Simulation summary

[r2SCAN] amorphous SiO2 with 1.4 free OH per nm², one impact of a neutral 5 eV F atom, incident along the normal, on a line that passes 0.34 Å from O 0.6 Å below the top and 1.46 Å from Si 1.2 Å below the top, slab at 0 K, at the moment of the greatest force on the projectile (remark: not checked against measurements; one trajectory, not a mean; a learned potential made the glass): potential energy change ΔE_pot from the resting slab and far-off projectile = 2.11 eV
[RPBE on r2SCAN geometries] bare Si0.5Ge0.5(100), with buckled dimers (p(2×2)), one impact of a neutral 50 eV Ar atom, incident at 75° from the normal, on a line that passes 1.37 Å from Ge 1.4 Å below the top and 1.78 Å from Si 0.9 Å below the top, slab at 0 K, at the moment of the greatest force on the projectile (remark: not checked against measurements; one trajectory, not a mean): potential energy change ΔE_pot from the resting slab and far-off projectile = 6.01 eV
[PBEsol on r2SCAN geometries] bare MgO(100) slab, one impact of a neutral 25 eV Ar atom, incident along the normal, on a line that passes 1.09 Å from O at the top and 1.11 Å from Mg at the top, slab at 0 K, at the moment of the greatest force on the projectile (remark: not checked against measurements; one trajectory, not a mean): potential energy change ΔE_pot from the resting slab and far-off projectile = 10.84 eV
[PBEsol on r2SCAN geometries] single-layer WSe2, one impact of a neutral 15 eV Ar atom, normal incidence, aimed 0.1 Å from the highest atom (Se), path passing 0.10 Å from Se at the top and 1.81 Å from W 1.7 Å below the top, slab at 0 K, at peak force on the projectile (remark: not checked against measurements; one trajectory, not a mean): potential energy change ΔE_pot from the resting slab and far-off projectile = 9.86 eV
[HSE06 on r2SCAN geometries] initially clean Si(100)-p(2×2) buckled-dimer surface with F at a coverage of 13.5 × 10¹⁴ cm⁻², one impact of a neutral 5 eV Cl atom, θ_i = 0°, aimed at a spot 0.1 Å from the highest-lying Si atom, trajectory line 1.30 Å from F lying 0.8 Å above the top and 1.50 Å from F lying 0.6 Å above the top, T = 0 K, evaluated at the force maximum on the projectile (remark: not checked against measurements; one trajectory, not a mean): potential energy change ΔE_pot from the resting slab and far-off projectile = 1.74 eV
[RPBE on r2SCAN geometries] pristine W(110), one impact of a neutral 25 eV O atom, normal incidence, impact parameter 0.87 Å to a topmost W and 0.84 Å to a second W 2.1 Å below the top, T = 0 K, at maximum force on the projectile (remark: not checked against measurements; one trajectory, not a mean): potential energy change ΔE_pot from the resting slab and far-off projectile = 11.30 eV
[r2SCAN+rVV10 on r2SCAN geometries] reconstructed bare β-Si3N4(0001), one impact of a neutral 50 eV Ar atom, normal incidence, impact line 1.78 Å from a N atom 0.8 Å below the top and 0.46 Å from a Si atom 1.9 Å below the top, slab at 0 K, at peak force on the projectile (remark: not checked against measurements; one trajectory, not a mean): potential energy change ΔE_pot from the resting slab and far-off projectile = 24.12 eV
[RPBE on r2SCAN geometries] fluorinated monoclinic HfO2(-111), with 18.3 F per nm², after 2.3 exchanges per nm² of O for 2 F, one impact of a neutral 25 eV Ar atom, incident along the normal, on a line that passes 1.32 Å from F 1.0 Å above the top and 0.56 Å from Hf 0.5 Å below the top, slab at 0 K, at the moment of the greatest force on the projectile (remark: not checked against measurements; one trajectory, not a mean): potential energy change ΔE_pot from the resting slab and far-off projectile = 11.89 eV